crystal & space group & case & functional & net moment [μB per atom] \\
\hline
(110) Cr$_{2}$Mg$_{2}$O$_{7}$ surface & C2/m & 14.8-Å-thick slab & DFT (PBEsol) & 0.2 \\